First-principles data

compound & symmetry & method & heat of formation [eV atom⁻¹] \\
\hline
KAlVCl6 & P-31c, No. 163 & r2SCAN+U+rVV10 & -1.83 \\
Fe5Ni & P4/mmm & r2SCAN & 0.01 \\
Co2Ga3 & P-3m1 & r2SCAN & -0.16 \\
Mg2FeNi5B2 & P4/mbm, No. 127 & r2SCAN & -0.25 \\
LiIn5O8 & F-43m, No. 216 & r2SCAN & -1.82 \\
Sr3CaMg3 & Cmmm & r2SCAN & 0.01 \\
RbInZrF6 & P-31c, No. 163 & r2SCAN & -3.32 \\
ordered ScHf0.5Zr0.5 & R3m, No. 160 & r2SCAN & 0.06 \\
SrVO3 & P-1, No. 2 & r2SCAN+U & -2.87 \\
MgAg2Ga & P4/mmm, No. 123 & r2SCAN & -0.09 \\
SrGeF4 & P4/nmm, No. 129 & r2SCAN+rVV10 & -3.24 \\
Au2ZnGa & P4/mmm, No. 123 & r2SCAN & -0.12 \\